DFT results

tetragonal In3BN2P2 (P-4m2, #115) by r²SCAN -> volume 16.8 Å³ per atom
tetragonal Bi3S3O2 (I4/mmm, #139), +2.4% (001) biaxial strain, out-of-plane dimension fixed by PET-OMat-S+D3(BJ) (machine-learned potential) (remark: without LO-TO splitting) -> highest phonon wavenumber at q = 0 (without LO–TO splitting) 504 1/cm
monoclinic zirconium ruthenium germanide (Zr2RuGe) (P21/m, #11) by SevenNet-0 (machine-learned potential) -> heat of formation -0.70 eV atom⁻¹
tetragonal W-Cu-Ni compound WCu2Ni (I4/mmm, #139) by HISS -> lowest zone-center optical phonon frequency (negative if imaginary) 141.6 1/cm